At the r2SCAN with HSE06 band edges level, Al on the Si site in MgNa₂Si₅O₁₂ (P2/c) (Wyckoff position 2f (0.5, 0.85, 0.25)) (remark: further charges may be stable) shows a ZPL of the conduction-band-to-defect transition (initial charge state 0) of 5.44 eV, a Franck–Condon shift for electron capture at charge 0 of 1.85 eV, a ⟨ħω⟩ (e⁻ capture, initial q = 0) of 79 meV, a lower limit of the Huang-Rhys parameter for electron capture at q = 0 of 23.4, a classical barrier for electron capture by multiphonon emission at a center of charge 0 of 1.74 eV and a peak emission energy E_em for electron capture at charge 0 (if radiative) of 3.59 eV.

According to r2SCAN with HSE06 band edges, Eu on the Zn site in zinc thiogallate (P4̄2m) has a ZPL of the conduction-band-to-defect transition (initial charge state +1) of 2.12 eV, a Franck–Condon shift for electron capture at charge +1 of 0.17 eV, a peak emission energy E_em for electron capture at charge +1 (if radiative) of 1.94 eV and an emission bandwidth at 300 K for electron capture by a center of charge +1 of 0.22 eV.

According to r2SCAN with HSE06 band edges, Zn on the Al site in wurtzite aluminum nitride (remark: further charges may be stable) has a ZPL of the conduction-band-to-defect transition (initial charge state 0) of 4.30 eV, a Franck–Condon shift for electron capture at charge 0 of 0.53 eV, a ⟨ħω⟩ (e⁻ capture, initial q = 0) of 79 meV, a lower limit of the Huang-Rhys parameter for electron capture at q = 0 of 6.7, a classical barrier for electron capture by multiphonon emission at a center of charge 0 of 6.72 eV and a peak emission energy E_em for electron capture at charge 0 (if radiative) of 3.77 eV.

At the r2SCAN with HSE06 band edges level, Li on Ca's site in Ca3Al2Si3O12 (Ia-3d) (remark: further charges may be stable) shows a ZPL of the conduction-band-to-defect transition (initial charge state 0) of 5.31 eV, a Franck–Condon shift for electron capture at charge 0 of 1.41 eV, a ⟨ħω⟩ (e⁻ capture, initial q = 0) of 76 meV, a lower limit of the Huang-Rhys parameter for electron capture at q = 0 of 18.5, a classical barrier for electron capture by multiphonon emission at a center of charge 0 of 2.69 eV and a peak emission energy E_em for electron capture at charge 0 (if radiative) of 3.90 eV.

According to r2SCAN+rVV10 with HSE06 band edges, antisite S on the Mo sublattice in MoWS₄ (P6̄m2) (remark: further charges may be stable) has a zero-phonon line energy E_ZPL for capture of a hole by the defect with charge -1 of 0.74 eV, a Franck–Condon relaxation energy on hole trapping by the -1 charge state of 0.03 eV, a peak emission energy E_em for hole capture at charge -1 (if radiative) of 0.71 eV and a luminescence band width at 300 K for capture of a hole by the defect with charge -1 of 0.09 eV.

At the HSE06 hybrid DFT level, B on the Si site in 6H-silicon carbide (2b site (1/3, 2/3, 0.17)) (remark: further charges may be stable) shows a ZPL of the conduction-band-to-defect transition (initial charge state 0) of 2.54 eV, a Franck–Condon shift for electron capture at charge 0 of 1.17 eV, a ⟨ħω⟩ (e⁻ capture, initial q = 0) of 60 meV, a lower limit of the Huang-Rhys parameter for electron capture at q = 0 of 19.6, a classical barrier for electron capture by multiphonon emission at a center of charge 0 of 0.40 eV and a peak emission energy E_em for electron capture at charge 0 (if radiative) of 1.37 eV.

At the r2SCAN with HSE06 band edges level, Mg on Y's site in YAlTeO6 (P-31c) (remark: further charges may be stable) shows a ZPL of the conduction-band-to-defect transition (initial charge state 0) of 4.14 eV, a Franck–Condon shift for electron capture at charge 0 of 1.36 eV, a ⟨ħω⟩ (e⁻ capture, initial q = 0) of 63 meV, a lower limit of the Huang-Rhys parameter for electron capture at q = 0 of 21.6, a classical barrier for electron capture by multiphonon emission at a center of charge 0 of 1.41 eV and a peak emission energy E_em for electron capture at charge 0 (if radiative) of 2.78 eV.

At the r2SCAN with HSE06 band edges level, a Zn-site vacancy in Zn₃P₂S₈ (P4̄n2) (2a position with (x, y, z) = (0, 0, 0)) (remark: further charges may be stable) shows a ZPL of the conduction-band-to-defect transition (initial charge state -1) of 2.39 eV, a Franck–Condon shift for electron capture at charge -1 of 0.61 eV, a ⟨ħω⟩ (e⁻ capture, initial q = -1) of 35 meV, a lower limit of the Huang-Rhys parameter for electron capture at q = -1 of 17.5, a classical barrier for electron capture by multiphonon emission at a center of charge -1 of 1.30 eV and a peak emission energy E_em for electron capture at charge -1 (if radiative) of 1.78 eV.

According to r2SCAN+rVV10 with HSE06 band edges, P on the Se site in β-indium monoselenide has a ZPL of the conduction-band-to-defect transition (initial charge state 0) of 0.97 eV, a Franck–Condon shift for electron capture at charge 0 of 0.26 eV, a ⟨ħω⟩ (e⁻ capture, initial q = 0) of 17 meV, a lower limit of the Huang-Rhys parameter for electron capture at q = 0 of 15.3, a classical barrier for electron capture by multiphonon emission at a center of charge 0 of 0.49 eV and a peak emission energy E_em for electron capture at charge 0 (if radiative) of 0.71 eV.

According to r2SCAN with HSE06 band edges, Mg on the Er site in ErNaO₂ (C2/c) (reduced coordinates (0, 0.31, 0.25), position 4e) (remark: further charges may be stable) has a ZPL of the conduction-band-to-defect transition (initial charge state 0) of 4.69 eV, a Franck–Condon shift for electron capture at charge 0 of 1.28 eV, a ⟨ħω⟩ (e⁻ capture, initial q = 0) of 46 meV, a lower limit of the Huang-Rhys parameter for electron capture at q = 0 of 28.1, a classical barrier for electron capture by multiphonon emission at a center of charge 0 of 2.28 eV and a peak emission energy E_em for electron capture at charge 0 (if radiative) of 3.41 eV.

According to r2SCAN+rVV10 with HSE06 band edges, Se on the As site in orpiment (arsenic trisulfide) (reduced coordinates (0.1, 0.31, 0.23), position 4e) has a zero-phonon line energy E_ZPL for capture of a hole by the defect with charge -1 of 1.46 eV, a Franck–Condon relaxation energy on hole trapping by the -1 charge state of 0.78 eV, a mean phonon energy E_ph for capture of a hole by the -1 charge state of 9 meV, a lower bound on the electron–phonon coupling strength (Huang–Rhys S) for hole capture at defect charge -1 of 83.5, a classical energy barrier for hole capture by multiphonon emission at charge -1 of 0.15 eV and a peak emission energy E_em for hole capture at charge -1 (if radiative) of 0.68 eV.

According to r2SCAN with HSE06 band edges, F on the O site in Ga₂SrSi₂O₈ (P2₁/c) (reduced coordinates (0.27, 0.64, 0.01), position 4e) has a zero-phonon line energy E_ZPL for capture of a hole by the defect with charge -1 of 4.02 eV, a Franck–Condon relaxation energy on hole trapping by the -1 charge state of 2.81 eV, a mean phonon energy E_ph for capture of a hole by the -1 charge state of 35 meV, a lower bound on the electron–phonon coupling strength (Huang–Rhys S) for hole capture at defect charge -1 of 81.0, a classical energy barrier for hole capture by multiphonon emission at charge -1 of 0.13 eV and a peak emission energy E_em for hole capture at charge -1 (if radiative) of 1.21 eV.